Computed values

TASK on r2SCAN+rVV10 geometries predicts that a short-circuited TiN(110)/Hf₀.₅Zr₀.₅O₂(001)/TiN(110) capacitor with a ferroelectric Pca2_1 film (8 cation planes thick, ordered alloy, rock-salt TiN strained to fit the film, abrupt single-domain model, polarization counted from cubic fluorite) (remark: not checked against measurements) has a normal component of the electric field within the film (negative if directed against the polarisation) of -8.2 MV/cm.